{"compound": "UBi2", "space_group": "P4/nmm", "system": "(001) surface, 8.8 Å film", "method": "rVV10", "remark": "not the ground state", "electron work function [eV]": 4.5}
{"compound": "Sn4NiIr (101)", "space_group": "#123", "system": "14.5 Å thin film", "method": "DFT-HSE06", "electron work function [eV]": 4.3}
{"compound": "InPd2 (001)", "space_group": "#62", "system": "12.4 Å thin film", "method": "r2SCAN+rVV10", "electron work function [eV]": 4.4}
{"compound": "NbCoGe2 (100)", "space_group": "#129", "system": "12.9 Å thin film", "method": "r2SCAN+rVV10", "electron work function [eV]": 4.6}
{"compound": "Sn2NiCu2Au (100)", "space_group": "#12", "system": "19.5 Å thin film", "method": "r2SCAN+rVV10", "electron work function [eV]": 4.6}
{"compound": "Cu2Ni (10-11)", "space_group": "#164", "system": "10.2 Å thin film", "method": "DFT (LDA)", "electron work function [eV]": 5.3}
{"compound": "Ba2SrGe6", "space_group": "Immm", "system": "(100) surface, 7.0 Å film", "method": "DFT-r2SCAN", "electron work function [eV]": 3.2}
{"compound": "GaZnZr4C2 (11-20)", "space_group": "#187", "system": "6.6 Å thin film", "method": "DFT-r2SCAN", "electron work function [eV]": 2.9}